Simulation summary

compound & symmetry & system & method & result \\
\hline
Zr$_4$AgZn & P4/mmm & neutral V$_\text{Zr}$ (13-fold site), supercell size: 24 atoms & BEEF-vdW & average DOS within approximately ±0.4 eV of the Fermi level 0.842 states/eV per atom \\
W$_4$PtCuAl$_{10}$ & Fmmm & Zn$_\text{Al}$ (next to 6 Al, 1 Cu, 1 Pt and 4 W), 1 in every 20 substituted & HSE06 hybrid DFT & average DOS within approximately ±0.4 eV of the Fermi level 0.282 states/eV per atom \\
D022 titanium trialuminide & - & Pd$_\text{Al}$ (site 2 of 2), 1 in every 27 substituted & DFT (PBEsol) & average DOS within approximately ±0.4 eV of the Fermi level 0.542 states/eV per atom \\
Nb$_2$Fe$_3$Co & P6$_3$/mmc & - & DFT (PBEsol) & average DOS within approximately ±0.4 eV of the Fermi level 1.301 states/eV per atom; near-E$_F$ spin polarization 7.60 %; largest atomic spin magnetic moment 0.979 μ_B \\
Ti3Pd & Pm-3n & V substituting for Ti, 1 in 24 & BEEF-vdW & average DOS within approximately ±0.4 eV of the Fermi level 1.337 states/eV per atom \\
Mo$_5$Cr$_3$N$_8$ & Pmm2 & neutral V$_\text{Mo}$ (site 4 of 4), supercell size: 32 atoms & r2SCAN meta-GGA & average DOS within approximately ±0.4 eV of the Fermi level 0.338 states/eV per atom; near-E$_F$ spin polarization 26.63 %; net spin magnetic moment per cell 9.698 μ_B; largest atomic spin magnetic moment 2.411 μ_B \\
Co$_3$Al$_3$Si$_4$ & Im$\bar{3}$m & Zn$_\text{Al}$, 1 in every 12 substituted & optB86b-vdW & average DOS within approximately ±0.4 eV of the Fermi level 0.292 states/eV per atom \\
Pd$_{14}$ZnAl & P4/mmm & Pt$_\text{Pd}$ (site 1 of 5), 1 in every 28 substituted & DFT (PBEsol) & average DOS within approximately ±0.4 eV of the Fermi level 1.128 states/eV per atom \\